Q: What does HSE06-D3(BJ)//r2SCAN+rVV10 give for the reaction Sc* + F* + HNMe2(g) → Sc(NMe2)* + HF(g) at a top Sc atom (originally bonded to 5 F) on fivefold site of ScF3(100) (simulation cell with a 1.62 nm² cross-section parallel to the surface) (remark: not checked against measurements; a state may be metastable)?
A: The reaction energy for uptake of the ligand is 1.15 eV.